Q: What does r2SCAN give for He_i migration in Mo (molybdenum) in Im-3m, no. 229 (at the highest saddle for diffusion in three dimensions, He next to 3 Mo)?
A: The shortest helium-molybdenum distance is 1.84 angstrom, the shortest distance from He to any Mo site of the undistorted host lattice is 1.61 angstrom and the jump length of He is 1.12 angstrom.